DFT results

third transition state in the aqueous cleavage of the Si-F bond of Si(OH)3-F by water, 2 further explicit waters, in pure water, associative path; at this point: Si-F breaks and 2 H transfers | ωB97M-V/SMD//B3LYP-D4 | Si-F Wiberg bond order (bond to the leaving group) 0.24 | intrinsic atomic orbital charge on the central Si 1.92 e | intrinsic atomic orbital charge on the leaving F -0.62 e